DFT results

With DFT (r2SCAN), we obtain for Cu$_{2}$LuO$_{4}$ (I4$_{1}$/a) (remark: without LO-TO splitting) a top optical phonon of 662 cm⁻¹. Calculations on Tl$_{2}$Cd$_{3}$Sb$_{3}$ (C2/m) with r2SCAN+rVV10 (remark: without LO-TO splitting) yield a top optical phonon of 165 cm⁻¹. With r2SCAN+U, we obtain for CuFeAsO6 (C2/c) (remark: without LO-TO splitting) a top optical phonon of 710 cm⁻¹. With DFT (r2SCAN), we obtain for La6NbO12 (R-3) (remark: without LO-TO splitting) a top optical phonon of 675 cm⁻¹. With DFT (r2SCAN), we obtain for Bi$_{3}$Ba$_{2}$RbO$_{9}$ (P$\bar{3}$m1) (remark: has imaginary modes; without LO-TO splitting) a top optical phonon of 487 cm⁻¹. Calculations on Li9NS3 (Pm-3m) with DFT (r2SCAN) (remark: without LO-TO splitting) yield a top optical phonon of 592 cm⁻¹. With DFT-PBEsol, we obtain for Gd$_{2}$SrO$_{4}$ (Pnma) (remark: without LO-TO splitting) a top optical phonon of 590 cm⁻¹. With DFT (r2SCAN), we obtain for ZnLa$_{2}$BaO$_{5}$ (I4/mcm) (remark: without LO-TO splitting) a top optical phonon of 622 cm⁻¹. With r2SCAN+rVV10, we obtain for PbSe (Cm) (remark: without LO-TO splitting) a top optical phonon of 156 cm⁻¹. With DFT (r2SCAN), we obtain for Au$_{4}$Cr (I4/m) (remark: without LO-TO splitting) a top optical phonon of 176 cm⁻¹. With r2SCAN+U, we obtain for ZrMn$_{3}$Ba$_{4}$O$_{12}$ (R$\bar{3}$m) (remark: without LO-TO splitting) a top optical phonon of 791 cm⁻¹. With r2SCAN+U, we obtain for SnNiZnO$_{4}$ (Imma) (remark: without LO-TO splitting) a top optical phonon of 655 cm⁻¹. Calculations on Hf$_{3}$Lu$_{4}$O$_{12}$ (P$\bar{1}$) with DFT (r2SCAN) (remark: without LO-TO splitting) yield a top optical phonon of 742 cm⁻¹. With r2SCAN+U+rVV10, we obtain for W6PCl17 (C2) (remark: without LO-TO splitting) a top optical phonon of 401 cm⁻¹. With DFT (r2SCAN), we obtain for Al$_{7}$YN$_{8}$ (Cm) (remark: without LO-TO splitting) a top optical phonon of 777 cm⁻¹. Calculations on Au$_{2}$PdO$_{4}$ (P4/ncc) with DFT (r2SCAN) (remark: without LO-TO splitting) yield a top optical phonon of 639 cm⁻¹.